Calculated properties

GaN (P63mc), slip by 1/3[1-100] on (0001), in the glide set, under 3% compressive strain along the plane's normal, counting the work against that constant stress | r²SCAN (remark: not checked against measurements) | unstable SFE with out-of-plane relaxation only 2146 mJ/m² | fraction of the full slip at which the generalized stacking fault energy peaks, relaxed only along the normal 0.5 | theoretical shear strength from the maximum slope of the γ-surface slip path, with relaxation only perpendicular to the slip plane 37.28 GPa | generalised stacking fault energy at complete slip, with relaxation restricted to the normal direction 66.6 mJ/m²